GGA-PBE gives a sheet of InGaTe2 an average nearest-neighbour interatomic distance of 2.682 Å, a thickness between the outermost atoms of 5.352 Å, a unit cell dimension a of 4.253 Å, a b-axis lattice constant of 7.386 Å and a mean distance between the tellurium site and the 3 closest atoms of 2.798 Å.
r2SCAN+rVV10 predicts that TaW2MoS8 (space group Pmm2) (on the lattice of TaW2MoSe8) has an average nearest-neighbour interatomic distance of 2.451 Å and a mean distance between the sulfur site and the 3 closest atoms of 2.456 Å.